{"compound": "columbite titanium(IV) oxide", "system": "+1% biaxial strain in the (010) plane", "method": "Buckingham (force field)", "energy difference ΔE with respect to the unstrained lattice [meV/atom]": 2.349, "average in-plane stress (tensile positive) [GPa]": 3.718}
{"compound": "zinc-blende gallium monoarsenide", "system": "+2% biaxial strain in the (001) plane", "method": "DFT (PBE)", "energy difference ΔE with respect to the unstrained lattice [meV/atom]": 5.780, "average in-plane stress (tensile positive) [GPa]": 1.903}
{"compound": "rhombohedral C5 Ta2 Ti2 V1", "space_group": "R-3m, rhombohedral", "system": "+0.75% biaxial strain in the (0001) plane", "method": "PET-MAD-S 1.6 (machine-learned potential)", "energy difference ΔE with respect to the unstrained lattice [meV/atom]": 1.536, "average in-plane stress (tensile positive) [GPa]": 3.177}
{"compound": "TaW", "space_group": "P2/m", "system": "+1% uniaxial strain along [100]", "method": "PET-MAD-S 1.6 (machine-learned potential)", "energy difference ΔE with respect to the unstrained lattice [meV/atom]": 1.046, "stress along the uniaxial loading direction (positive for tension) [GPa]": 1.952}
{"compound": "Pb8S7Se", "space_group": "P2/m", "system": "+1.5% biaxial strain in the (001) plane", "method": "DFT (PBEsol)", "energy difference ΔE with respect to the unstrained lattice [meV/atom]": 2.849, "average in-plane stress (tensile positive) [GPa]": 1.171}
{"compound": "orthorhombic aluminum orthoniobate", "space_group": "Imm2, orthorhombic", "system": "+3% biaxial strain in the (001) plane", "method": "DFT (PBEsol)", "energy difference ΔE with respect to the unstrained lattice [meV/atom]": 10.08, "average in-plane stress (tensile positive) [GPa]": 3.270}
{"compound": "monoclinic aluminium trichloride", "space_group": "C2/m, monoclinic", "system": "-0.75% biaxial strain in the (001) plane", "method": "MACE-MPA-0+D3(BJ) (machine-learned potential)", "energy difference ΔE with respect to the unstrained lattice [meV/atom]": 0.717, "average in-plane stress (tensile positive) [GPa]": -0.675}
{"compound": "rhombohedral ordered Cd0.6Zn0.4O", "space_group": "R-3m, rhombohedral", "system": "+2% uniaxial strain along [0001]", "method": "DFT (r2SCAN)", "energy difference ΔE with respect to the unstrained lattice [meV/atom]": 2.673, "stress along the uniaxial loading direction (positive for tension) [GPa]": 3.740}
{"compound": "ilmenite-type lithium metaniobate", "system": "-0.75% biaxial strain in the (0001) plane", "method": "PET-OMAD-S (machine-learned potential)", "energy difference ΔE with respect to the unstrained lattice [meV/atom]": 1.215, "average in-plane stress (tensile positive) [GPa]": -2.289}
{"compound": "trigonal C1 Nb1 Ta1", "space_group": "P-3m1, trigonal", "system": "+0.75% biaxial strain in the (11-20) plane", "method": "optB86b-vdW", "energy difference ΔE with respect to the unstrained lattice [meV/atom]": 2.405, "average in-plane stress (tensile positive) [GPa]": 3.677}
{"compound": "wolframite-type scandium orthotantalate", "system": "-4.5% biaxial strain in the (001) plane", "method": "PET-MAD-S 1.6+D3(BJ) (machine-learned potential)", "energy difference ΔE with respect to the unstrained lattice [meV/atom]": 50.87, "average in-plane stress (tensile positive) [GPa]": -16.72}
{"compound": "ordered MoSe0.5S1.5", "system": "ultrathin sheet, -0.8% uniaxial strain along a shortest lattice vector", "method": "Stillinger-Weber (force field)", "energy difference ΔE with respect to the unstrained lattice [meV/atom]": 0.559, "uniaxial stress (tension positive) [N/m]": -0.779}
{"compound": "orthorhombic zirconium diantimonide", "space_group": "Fddd, orthorhombic", "system": "-0.75% biaxial strain in the (100) plane", "method": "DFT (PBE)", "remark": "doubtful", "energy difference ΔE with respect to the unstrained lattice [meV/atom]": 1.396}
{"compound": "orthorhombic Fe2 Rb1 S3", "space_group": "Cmcm, orthorhombic", "system": "+1.6% uniaxial strain along [100], other dimensions held", "method": "MACE-MPA-0 (machine-learned potential)", "energy difference ΔE with respect to the unstrained lattice [meV/atom]": 0.786, "stress along the uniaxial loading direction (positive for tension) [GPa]": 0.687}
{"compound": "tetragonal Ba2 O6 Ti1 Zr1", "space_group": "P4/mmm, tetragonal", "system": "-1.5% biaxial strain in the (110) plane, other dimensions held", "method": "PET-OMAD-S (machine-learned potential)", "energy difference ΔE with respect to the unstrained lattice [meV/atom]": 7.793, "average in-plane stress (tensile positive) [GPa]": -6.396}
{"compound": "SmPd2Ga2", "space_group": "I4/mmm", "system": "-2% biaxial strain in the (110) plane", "method": "SevenNet-l3i5 (machine-learned potential)", "remark": "doubtful: it relaxed to a cell whose proportions differ from the given one's by over 8%", "energy difference ΔE with respect to the unstrained lattice [meV/atom]": 3.682, "average in-plane stress (tensile positive) [GPa]": -1.421}
{"compound": "orthorhombic O3 S1 Zr2", "space_group": "Pmm2, orthorhombic", "system": "-2% biaxial strain in the (001) plane", "method": "DFT (PBE)", "energy difference ΔE with respect to the unstrained lattice [meV/atom]": 8.691, "average in-plane stress (tensile positive) [GPa]": -3.994}
{"compound": "tetragonal ordered Zr0.5Ti0.5Se2", "space_group": "I-4m2, tetragonal", "system": "+3% biaxial strain in the (001) plane", "method": "PET-OMat-S (machine-learned potential)", "energy difference ΔE with respect to the unstrained lattice [meV/atom]": 21.39, "average in-plane stress (tensile positive) [GPa]": 4.233}
{"compound": "rhombohedral ordered Si0.5Ge0.3Sn0.2", "space_group": "R3m, rhombohedral", "system": "+1.5% biaxial strain in the (0001) plane, other dimensions held", "method": "PET-OMat-S (machine-learned potential)", "energy difference ΔE with respect to the unstrained lattice [meV/atom]": 5.084, "average in-plane stress (tensile positive) [GPa]": 2.168}
{"compound": "rhombohedral Co3 Fe3 S8", "space_group": "R-3m, rhombohedral", "system": "-1.5% biaxial strain in the (0001) plane", "method": "SevenNet-0 (machine-learned potential)", "energy difference ΔE with respect to the unstrained lattice [meV/atom]": 2.214, "average in-plane stress (tensile positive) [GPa]": -1.598}
{"compound": "rhombohedral C4 Mo1 Nb1 Ti2", "space_group": "R3m, rhombohedral", "system": "+6.75% shear strain between [0001] and [1-100]", "method": "MACE-MPA-0 (machine-learned potential)", "energy difference ΔE with respect to the unstrained lattice [meV/atom]": 30.46, "stress in shear [GPa]": 11.67}
{"compound": "monoclinic Ba1 In2 O5 Sr1", "space_group": "Cc, monoclinic", "system": "+1% uniaxial strain along [100]", "method": "SevenNet-0 (machine-learned potential)", "energy difference ΔE with respect to the unstrained lattice [meV/atom]": 0.459, "stress along the uniaxial loading direction (positive for tension) [GPa]": 0.868}
{"compound": "monoclinic C1 Si11", "space_group": "Pm, monoclinic", "system": "+1% biaxial strain in the (001) plane, other dimensions held", "method": "GFN1-xTB (tight binding)", "energy difference ΔE with respect to the unstrained lattice [meV/atom]": 2.247, "average in-plane stress (tensile positive) [GPa]": 1.891}
{"compound": "hexagonal B1 Ni6 Si2", "space_group": "P-62m, hexagonal", "system": "-1.6% uniaxial strain along [0001]", "method": "PET-MAD-S 1.6 (machine-learned potential)", "energy difference ΔE with respect to the unstrained lattice [meV/atom]": 0.481, "stress along the uniaxial loading direction (positive for tension) [GPa]": -1.007}